First-principles data

Calculations on Zn(Al) in Al8SbAs7 (F-43m) (ordered-alloy host, Wyckoff position 16e, coordinated by 3 As and 1 Sb (mean bond length 2.49 Å)) with r2SCAN yield a distance from the Zn atom to its nearest neighbour, As (charge 0) of 2.40 Å and a displacement of the Zn atom from the lattice site (charge 0) of 0.17 Å.